Relaxed structures from a DFT study of Au on Ga's site at the Ga core of the 30° Shockley partial in GaAs (F-43m)

They can include metastable forms and reference structures, such as a clean host or a free molecule. Learned potentials proposed many of the starting structures, and made any amorphous part.

The defect in the dipole's cell (As288AuGa287), relaxed in r2SCAN:
576
Lattice="21.4436 -19.6645 0.9696 20.3312 19.6645 -0.8532 0 0 16.0337" pbc="T T T"
As 12.494 9.414 -0.36
Ga 28.74 10.179 -0.257
As 17.193 6.137 -0.182
Ga 26.474 6.917 -0.183
As 19.488 9.396 -0.163
As 26.432 9.37 -0.199
Ga 14.828 10.224 -0.233
Ga 21.807 10.204 -0.154
As 14.852 12.688 -0.207
As 21.902 2.851 -0.069
Ga 17.254 3.685 -0.115
Ga 24.209 3.664 -0.085
As 24.158 6.116 -0.142
Ga 19.516 6.942 -0.147
As 21.806 12.659 -0.122
Ga 17.187 13.493 -0.133
Ga 24.117 13.471 -0.147
As 24.138 15.926 -0.075
Ga 22.012 0.399 0.047
As 17.249 15.95 -0.049
Ga 19.582 16.78 -0.021
As 12.965 -0.46 0.143
Ga 15.208 0.414 0.054
Ga 26.86 -2.85 0.241
Ga 12.984 -2.923 0.289
As 29.295 -6.931 0.401
As 31.636 -3.572 0.397
Ga 10.729 -6.317 0.473
Ga 31.621 -6.058 0.496
As 10.755 -3.906 0.478
As 8.399 -7.041 0.61
Ga 6.101 -2.909 0.722
Ga 33.988 -2.795 0.857
As 6.14 -0.433 0.861
Ga 3.903 0.44 0.966
As 41.221 -0.421 1.098
Ga 38.933 0.421 1.156
As 4.224 2.883 1.203
As 34.169 -0.337 1.296
Ga 6.584 3.686 1.267
As 32.268 3.02 1.392
Ga 34.544 3.763 1.428
As 6.64 6.145 1.369
As 34.554 6.199 1.522
Ga 8.984 6.933 1.558
Ga 11.328 10.26 1.618
As 11.425 2.808 1.684
As 13.688 6.134 1.722
Ga 29.964 6.875 1.733
As 29.916 9.349 1.722
As 9.581 -0.628 1.766
Ga 13.739 3.677 1.799
As 27.641 6.097 1.809
Ga 16.016 6.951 1.807
As 15.999 9.409 1.785
As 22.963 9.383 1.845
Ga 18.327 10.216 1.839
Ga 25.276 10.189 1.811
As 25.265 12.643 1.837
As 25.374 2.849 1.917
As 18.425 2.857 1.913
Ga 27.692 3.637 1.918
Ga 20.738 3.669 1.924
As 20.679 6.122 1.865
Ga 22.996 6.929 1.86
As 18.339 12.673 1.873
Ga 20.661 13.487 1.893
As 23.199 -0.426 2.047
As 30.035 -0.378 2.02
Ga 25.494 0.4 2.013
As 20.71 15.943 1.975
Ga 23.027 16.772 1.957
As 16.27 -0.418 2.115
Ga 11.762 0.394 2.076
Ga 18.567 0.408 2.071
As 18.733 -16.781 2.206
Ga 21.047 -15.955 2.175
As 21.115 -13.5 2.248
As 21.036 -3.687 2.191
Ga 16.403 -2.871 2.217
Ga 23.347 -2.874 2.194
Ga 32.136 0.797 2.237
Ga 16.516 -12.661 2.3
Ga 23.434 -12.682 2.26
As 16.511 -10.214 2.33
As 23.456 -10.225 2.289
Ga 18.817 -9.402 2.288
Ga 25.78 -9.409 2.332
As 18.789 -6.952 2.273
As 25.771 -6.952 2.308
Ga 21.1 -6.138 2.258
As 14.112 -3.712 2.308
As 28.057 -3.665 2.288
Ga 30.383 -2.803 2.333
Ga 14.153 -6.168 2.353
Ga 28.097 -6.124 2.377
Ga 9.555 -3.018 2.409
As 30.45 -10.253 2.485
Ga 11.877 -9.462 2.471
As 11.86 -7.016 2.496
As 32.79 -6.925 2.536
Ga 7.239 -6.218 2.619
As 7.252 -3.77 2.671
Ga 7.494 0.41 2.748
Ga 35.129 -6.136 2.754
As 35.182 -3.671 2.839
Ga 37.542 -2.88 2.933
As 2.832 -0.427 2.975
Ga 0.549 0.422 3.034
As 37.781 -0.425 3.146
Ga 35.515 0.419 3.234
As 7.797 2.825 3.26
As 35.59 2.893 3.448
Ga 10.17 3.588 3.61
As 10.165 6.074 3.595
Ga 33.39 6.966 3.552
As 12.494 9.412 3.65
Au 31.41 3.462 3.676
As 31.168 6.006 3.683
Ga 12.493 6.936 3.7
Ga 28.751 10.189 3.718
As 14.922 2.854 3.847
As 17.188 6.129 3.827
Ga 26.479 6.926 3.807
As 19.489 9.394 3.845
As 26.439 9.381 3.8
Ga 14.825 10.23 3.775
As 14.844 12.696 3.801
As 28.88 2.832 3.871
As 21.907 2.851 3.938
Ga 17.247 3.673 3.897
Ga 24.213 3.659 3.915
As 24.165 6.115 3.859
Ga 19.512 6.938 3.861
Ga 21.809 10.206 3.852
As 21.817 12.664 3.884
Ga 17.179 13.495 3.878
Ga 24.132 13.48 3.857
As 24.182 15.941 3.929
Ga 22.049 0.401 4.046
Ga 28.793 0.413 3.99
As 17.232 15.951 3.968
Ga 19.562 16.777 3.991
As 26.56 -0.467 4.062
As 19.756 -0.419 4.066
Ga 15.051 0.409 4.089
As 22.191 -16.782 4.17
Ga 17.568 -15.952 4.225
Ga 24.519 -15.952 4.183
As 17.571 -3.693 4.218
As 24.513 -3.71 4.223
Ga 19.872 -2.871 4.187
As 12.727 -0.44 4.199
As 17.647 -13.496 4.294
As 24.59 -13.497 4.268
Ga 19.957 -12.682 4.261
Ga 26.921 -12.683 4.332
As 19.968 -10.227 4.291
Ga 15.354 -9.421 4.35
Ga 22.283 -9.415 4.289
As 15.327 -6.971 4.34
As 22.26 -6.963 4.272
Ga 24.578 -6.156 4.297
Ga 17.629 -6.145 4.28
Ga 12.937 -2.891 4.3
Ga 26.827 -2.89 4.258
As 13.057 -10.258 4.436
As 26.953 -10.221 4.352
As 29.295 -6.928 4.411
As 31.648 -3.581 4.404
Ga 29.285 -9.402 4.461
Ga 10.671 -6.156 4.487
Ga 31.625 -6.067 4.504
As 10.636 -3.674 4.5
As 8.39 -7.021 4.604
Ga 6.171 -2.911 4.722
Ga 34.005 -2.811 4.831
As 6.416 -0.445 4.818
Ga 4.091 0.414 4.937
Ga 32.143 0.831 4.969
As 41.15 -0.422 5.126
As 34.276 -0.355 5.205
Ga 38.865 0.425 5.197
As 4.254 2.871 5.2
Ga 6.6 3.677 5.26
As 6.651 6.139 5.365
Ga 34.542 3.793 5.513
As 34.559 6.221 5.548
Ga 8.989 6.934 5.559
Ga 11.329 10.263 5.626
As 11.384 2.785 5.715
As 13.676 6.117 5.735
Ga 29.954 6.89 5.652
As 29.911 9.359 5.688
Ga 27.663 3.64 5.797
Ga 13.72 3.652 5.817
As 27.635 6.101 5.795
Ga 16.008 6.942 5.814
As 15.996 9.403 5.789
Ga 18.325 10.211 5.844
Ga 25.274 10.185 5.811
As 25.259 12.636 5.848
As 30.168 -0.331 5.924
As 25.356 2.846 5.931
As 18.43 2.858 5.919
As 32.313 3.003 5.947
Ga 20.742 3.669 5.931
As 20.681 6.122 5.871
Ga 22.997 6.927 5.859
As 22.962 9.381 5.851
As 18.341 12.669 5.876
Ga 20.663 13.486 5.894
Ga 23.034 16.777 5.949
Ga 18.585 0.408 6.044
As 20.716 15.942 5.971
As 16.295 -0.423 6.062
As 23.17 -0.429 6.083
Ga 25.455 0.397 6.055
As 18.719 -16.778 6.21
Ga 21.037 -15.951 6.18
As 21.032 -3.689 6.207
Ga 16.405 -2.876 6.211
Ga 23.342 -2.877 6.207
As 21.109 -13.497 6.259
Ga 16.526 -12.656 6.322
Ga 23.428 -12.675 6.271
As 16.513 -10.211 6.35
As 23.455 -10.219 6.298
Ga 18.819 -9.401 6.302
Ga 25.781 -9.404 6.345
As 18.787 -6.951 6.289
As 25.777 -6.945 6.317
Ga 14.158 -6.171 6.345
Ga 21.097 -6.14 6.271
As 14.114 -3.717 6.285
As 28.073 -3.649 6.295
Ga 30.401 -2.765 6.321
Ga 11.623 0.382 6.272
Ga 11.877 -9.466 6.434
As 11.863 -7.021 6.435
Ga 28.106 -6.113 6.389
As 30.453 -10.253 6.491
As 32.788 -6.923 6.547
Ga 7.232 -6.231 6.629
Ga 9.522 -3.017 6.624
As 7.226 -3.787 6.713
Ga 35.123 -6.119 6.763
As 35.164 -3.649 6.856
Ga 37.522 -2.864 6.947
As 2.87 -0.419 6.913
Ga 7.351 0.431 6.947
Ga 0.581 0.422 6.988
As 37.666 -0.402 7.176
As 9.515 -0.622 7.253
Ga 35.362 0.478 7.299
As 7.761 2.851 7.287
As 35.639 2.916 7.496
Ga 10.149 3.606 7.631
As 10.157 6.086 7.605
Ga 33.378 6.996 7.573
As 31.065 6.21 7.706
Ga 12.49 6.94 7.709
As 12.494 9.415 7.657
Ga 28.738 10.181 7.704
Ga 31.015 3.782 7.812
As 17.193 6.137 7.834
Ga 26.471 6.918 7.802
As 26.432 9.371 7.803
Ga 14.827 10.231 7.778
As 14.849 12.696 7.8
Ga 28.98 0.454 7.925
As 14.943 2.854 7.854
As 28.772 2.89 7.858
Ga 17.255 3.685 7.901
Ga 24.204 3.663 7.925
As 24.156 6.115 7.865
Ga 19.516 6.943 7.867
As 19.488 9.397 7.853
Ga 21.807 10.204 7.858
As 21.805 12.659 7.892
Ga 17.185 13.497 7.879
Ga 24.117 13.47 7.864
As 24.138 15.925 7.939
As 26.683 -0.406 8.04
As 21.899 2.849 7.952
As 17.246 15.953 7.961
Ga 19.58 16.78 7.992
As 19.712 -0.417 8.087
Ga 15.21 0.414 8.072
Ga 22.012 0.398 8.07
As 22.198 -16.783 8.165
Ga 24.527 -15.955 8.179
As 17.556 -3.686 8.23
As 24.536 -3.684 8.229
Ga 19.859 -2.868 8.197
As 12.966 -0.46 8.159
Ga 17.614 -15.951 8.252
As 17.655 -13.496 8.312
As 24.594 -13.5 8.267
Ga 19.963 -12.677 8.276
Ga 26.927 -12.694 8.334
As 19.976 -10.222 8.301
Ga 22.29 -9.406 8.3
As 22.272 -6.952 8.28
Ga 17.617 -6.139 8.291
Ga 24.592 -6.137 8.304
Ga 12.984 -2.923 8.304
Ga 26.853 -2.851 8.259
As 13.03 -10.22 8.448
As 26.955 -10.229 8.359
Ga 15.339 -9.411 8.361
As 15.311 -6.96 8.353
As 29.294 -6.932 8.421
As 31.639 -3.572 8.413
Ga 29.286 -9.407 8.468
Ga 10.729 -6.317 8.483
Ga 31.619 -6.057 8.511
As 10.756 -3.906 8.491
As 8.398 -7.04 8.6
Ga 6.101 -2.909 8.733
Ga 33.995 -2.79 8.87
As 6.14 -0.433 8.875
Ga 3.903 0.439 8.981
As 41.209 -0.42 9.105
Ga 38.914 0.417 9.161
As 4.227 2.882 9.216
As 34.152 -0.348 9.281
Ga 6.587 3.686 9.283
As 6.642 6.144 9.386
Ga 34.493 3.757 9.52
As 34.534 6.196 9.555
Ga 8.985 6.933 9.574
Ga 11.328 10.262 9.634
As 11.425 2.809 9.7
As 32.197 2.998 9.736
As 13.688 6.136 9.739
Ga 29.896 7.018 9.705
As 29.888 9.449 9.717
As 9.582 -0.628 9.78
Ga 13.739 3.678 9.816
As 27.618 6.135 9.816
Ga 16.016 6.954 9.822
As 15.998 9.414 9.798
Ga 25.277 10.191 9.817
As 25.265 12.643 9.848
As 18.423 2.859 9.931
As 25.363 2.856 9.939
Ga 20.735 3.672 9.942
Ga 27.657 3.678 9.888
As 20.679 6.124 9.88
Ga 22.996 6.932 9.869
As 22.964 9.385 9.858
Ga 18.327 10.218 9.854
As 18.337 12.675 9.887
Ga 20.661 13.487 9.908
As 30.029 -0.403 9.977
Ga 25.51 0.405 10.036
As 20.709 15.943 9.989
Ga 23.027 16.769 9.972
As 16.272 -0.414 10.133
As 23.21 -0.42 10.071
Ga 11.762 0.394 10.091
Ga 18.569 0.41 10.091
As 18.752 -16.789 10.227
Ga 21.061 -15.957 10.191
As 21.039 -3.684 10.209
Ga 16.405 -2.867 10.235
Ga 23.351 -2.869 10.212
As 21.118 -13.502 10.267
Ga 16.507 -12.666 10.327
Ga 23.436 -12.683 10.278
As 23.455 -10.226 10.307
Ga 18.815 -9.404 10.307
As 18.789 -6.952 10.291
As 25.768 -6.955 10.325
Ga 21.101 -6.137 10.275
As 14.114 -3.705 10.325
As 28.047 -3.675 10.304
Ga 30.365 -2.814 10.341
As 16.506 -10.217 10.351
Ga 25.778 -9.412 10.351
Ga 14.155 -6.158 10.369
Ga 28.091 -6.13 10.397
Ga 9.556 -3.018 10.423
Ga 32.159 0.649 10.394
As 30.451 -10.254 10.501
Ga 11.877 -9.44 10.484
As 11.861 -6.998 10.512
As 32.791 -6.925 10.551
Ga 7.238 -6.218 10.62
As 7.252 -3.771 10.68
Ga 35.132 -6.138 10.769
Ga 7.494 0.407 10.764
As 35.186 -3.68 10.852
Ga 37.544 -2.883 10.948
As 2.829 -0.429 10.988
Ga 0.544 0.419 11.045
As 37.785 -0.431 11.155
Ga 35.505 0.381 11.248
As 7.797 2.823 11.276
As 35.63 2.865 11.465
Ga 10.169 3.587 11.627
As 10.165 6.074 11.611
Ga 33.379 6.995 11.576
Ga 31.082 3.861 11.709
As 31.048 6.273 11.7
Ga 12.493 6.937 11.717
As 12.494 9.413 11.666
Ga 28.73 10.234 11.738
As 17.188 6.133 11.843
Ga 26.461 6.945 11.824
As 26.431 9.396 11.818
Ga 14.826 10.23 11.792
As 14.843 12.694 11.82
As 14.921 2.857 11.864
As 28.838 2.87 11.872
Ga 17.246 3.677 11.914
Ga 24.205 3.67 11.935
As 24.155 6.124 11.877
Ga 19.514 6.942 11.878
As 19.491 9.397 11.861
Ga 21.812 10.207 11.869
As 21.818 12.665 11.9
Ga 17.178 13.494 11.896
Ga 24.135 13.478 11.874
As 24.182 15.938 11.945
Ga 28.908 0.392 12.008
As 21.904 2.854 11.957
As 17.232 15.949 11.986
Ga 19.563 16.774 12.008
As 19.763 -0.416 12.086
As 26.624 -0.418 12.082
Ga 15.05 0.412 12.105
Ga 22.059 0.404 12.068
As 22.205 -16.786 12.184
Ga 17.591 -15.957 12.239
Ga 24.529 -15.954 12.198
As 17.575 -3.689 12.236
As 24.528 -3.689 12.24
Ga 19.876 -2.867 12.205
As 12.727 -0.436 12.215
As 17.651 -13.5 12.312
As 24.594 -13.498 12.284
Ga 19.96 -12.681 12.278
Ga 26.923 -12.683 12.349
As 19.971 -10.224 12.308
Ga 22.286 -9.408 12.306
As 22.267 -6.954 12.289
Ga 17.631 -6.141 12.297
Ga 24.586 -6.142 12.313
Ga 12.937 -2.885 12.317
Ga 26.845 -2.861 12.274
As 26.955 -10.221 12.369
Ga 15.352 -9.411 12.367
As 15.328 -6.963 12.357
As 29.298 -6.929 12.426
As 31.656 -3.575 12.417
As 13.052 -10.237 12.454
Ga 29.287 -9.402 12.478
Ga 10.671 -6.145 12.504
Ga 31.627 -6.058 12.518
As 10.635 -3.665 12.517
As 8.382 -6.988 12.622
Ga 6.173 -2.919 12.739
As 6.416 -0.45 12.834
Ga 34.037 -2.834 12.864
Ga 32.248 0.643 12.874
Ga 4.09 0.411 12.953
As 41.153 -0.426 13.142
Ga 38.867 0.419 13.212
As 4.255 2.868 13.219
As 34.38 -0.421 13.282
Ga 6.601 3.675 13.278
As 6.652 6.138 13.382
Ga 34.521 3.762 13.483
As 32.239 2.975 13.615
As 34.544 6.199 13.552
Ga 8.99 6.933 13.576
Ga 11.328 10.264 13.643
As 11.383 2.785 13.732
Ga 29.894 7.025 13.721
As 29.887 9.454 13.729
Ga 13.719 3.653 13.834
As 13.676 6.118 13.752
As 27.616 6.137 13.822
Ga 16.008 6.942 13.832
As 15.996 9.403 13.807
Ga 25.275 10.187 13.84
As 18.428 2.86 13.935
As 25.36 2.856 13.943
Ga 20.739 3.672 13.949
Ga 27.654 3.68 13.856
As 20.681 6.125 13.89
Ga 22.998 6.931 13.885
As 22.963 9.384 13.872
Ga 18.326 10.211 13.862
As 25.259 12.638 13.87
As 18.342 12.669 13.894
Ga 20.664 13.485 13.913
As 30.242 -0.344 13.978
As 20.717 15.942 13.989
Ga 23.035 16.776 13.967
As 16.295 -0.42 14.078
As 23.195 -0.42 14.101
Ga 18.585 0.41 14.059
Ga 25.488 0.405 14.078
As 18.747 -16.786 14.216
Ga 21.056 -15.953 14.193
As 21.038 -3.685 14.224
Ga 16.407 -2.872 14.227
Ga 23.349 -2.87 14.225
As 21.115 -13.498 14.273
Ga 16.514 -12.663 14.33
Ga 23.432 -12.674 14.286
As 23.456 -10.218 14.314
Ga 18.816 -9.402 14.318
As 18.789 -6.95 14.305
As 25.777 -6.945 14.333
Ga 21.1 -6.137 14.287
As 14.116 -3.71 14.302
As 28.072 -3.655 14.309
Ga 30.395 -2.776 14.335
Ga 11.621 0.382 14.29
As 16.509 -10.215 14.363
Ga 25.781 -9.403 14.36
Ga 14.16 -6.162 14.362
Ga 28.104 -6.116 14.402
As 30.453 -10.255 14.507
Ga 11.879 -9.445 14.459
As 11.865 -7.004 14.454
As 32.788 -6.923 14.564
Ga 9.522 -3.016 14.644
Ga 7.232 -6.232 14.664
As 7.226 -3.788 14.738
Ga 35.127 -6.135 14.792
As 35.172 -3.673 14.892
As 2.87 -0.42 14.93
Ga 37.527 -2.871 14.971
Ga 0.581 0.422 15.006
Ga 7.349 0.429 14.965
As 37.705 -0.413 15.216
As 9.514 -0.622 15.273
Ga 35.412 0.461 15.34
As 7.76 2.85 15.305
As 35.66 2.909 15.447
Ga 10.147 3.605 15.65
Ga 31.025 3.771 15.564
As 10.156 6.085 15.623
Ga 33.382 6.991 15.577
As 31.07 6.201 15.672
Ga 12.489 6.939 15.726
As 14.942 2.854 15.871
As 28.791 2.894 15.872
Ga 29.019 0.46 15.952
As 19.712 -0.416 16.099
As 26.712 -0.403 16.069
As 22.198 -16.783 16.187
Ga 17.625 -15.952 16.236
Ga 24.527 -15.956 16.198
As 17.556 -3.686 16.245
As 24.541 -3.68 16.247
Ga 19.86 -2.867 16.213
As 17.658 -13.496 16.317
As 24.594 -13.5 16.284
Ga 19.964 -12.676 16.286
As 19.977 -10.221 16.316
Ga 22.292 -9.405 16.316
As 22.275 -6.95 16.297
Ga 17.617 -6.139 16.307
Ga 24.595 -6.135 16.321
Ga 26.927 -12.694 16.35
As 26.955 -10.229 16.374
Ga 15.339 -9.412 16.375
As 15.312 -6.96 16.368
As 13.032 -10.224 16.461
Ga 29.286 -9.406 16.484
